DFT results

crystal & system & theory & remark & Bader atomic charge q(Zr) in the electronic ground state [e] & final-state Bader charge of Zr, including the core-hole charge [e] \\
\hline
pristine ($\bar{1}$11) facet of m-ZrO$_{2}$ & surface Zr atom (bonded to 6 O, and to Cl of the adsorbate; 1.3 Å below the adsorbate-free surface's top heavy atom) beside the adsorbed product of the step MoO2Cl2 → MoO2Cl* + Cl*, at a coverage of 0.75/nm² & r2SCAN on r2SCAN+rVV10 geometries & the product may have lower forms & 2.62 & 2.65 \\